At the optB88-vdW+U level, Co1 Ir3 Sb4 Se3 Te1 (R3, No. 146) (remark: doubtful: it includes the strain energy of another functional's geometry) shows an excess enthalpy over a mechanical mixture of R3 Ir4Sb4TeSe3 and R3 Co4Sb4TeSe3 of 13.57 meV per atom.